Simulation summary

1. ZnInGaO4 (#160), substitutional Ge impurity at the In site (Ge_In), ordered model, charge +1, no free-carrier scattering, 1e20 defects/cm³, 300 K, relaxation-time approximation: r2SCAN + T-matrix and Boltzmann transport (remark: this method missed its lab check on dopants that give free carriers; the defect's scattering is probably a little low; the real, disordered material conducts heat much less well) 50% accumulation frequency of the lattice thermal conductivity 1.7 THz, phonon MFP at 50% thermal conductivity accumulation 220 nm
2. gas-phase reaction TiCpH(NMe2)2 → TiCp(NMe2) + HNMe2: transition-state theory on r2SCAN-D4//PBE0-D3(BJ) (remark: not checked against measurements; the saddle lies below the separated products; the program warned about an electronic state; the products need a change of spin) log10 k_uni (s⁻¹) in the high-pressure limit at 200 °C -5.5, log10 k_uni (s⁻¹) in the high-pressure limit at 300 °C -2.2, log10 k_uni (s⁻¹) in the high-pressure limit at 400 °C 0.1
3. B at the Rh(111)/α-quartz SiO2(0001) coincidence interface with O-terminated SiO2, one solute atom per 0.81 nm², matched at 13:4 surface cells, rotated by 13.9°, SiO2 strained by -1.5% and -1.5%: RPBE (remark: the same calculation in r2SCAN missed its lab check; an idealized interface, with no sites tried inside the SiO2; the fracture surfaces are metastable; the bare oxygen-rich face may have a lower form) solute-induced change in the work of separation per solute atom in the Rice-Wang model, solute on the Rh side after fracture (negative = embrittling) 1.12 eV
4. single Au atom on suspended single-layer 1H-NbS2 with one V_S in the top face, where it lands from above, in a periodic sheet of 47 atoms: rev-vdW-DF2 work function Φ from the vacuum level on the atom's side 6.01 eV